formula  system  theory  remark  result
α-cristobalite SiO2(101) with 2.4 OSiMe3 and 2.4 OH per nm²  recoil ejection of CH3 from the surface, kick along the outward normal to the group CH3 as a whole, which has 1 C-Si bond to the surface and whose C lies 1.00 Å below the highest atom, 1.63 nm² cell at 0 K  PBEsol on r2SCAN geometries  not checked against measurements  single-point removal energy of neutral CH3 with no geometry optimization 4.58 eV
Si0.5Ge0.5(100)-(2×1), with one H on each dimer atom, then modified (added HCl: 3.3 per nm²)  recoil ejection of GeH2 from the surface, kick along the outward normal to the group GeH2 as a whole, which has 2 Ge-Ge bonds to the surface and whose Ge lies 3.37 Å below the highest atom, 1.22 nm² cell at 0 K  r2SCAN meta-GGA  not checked against measurements  single-point removal energy of neutral GeH2 with no geometry optimization 4.26 eV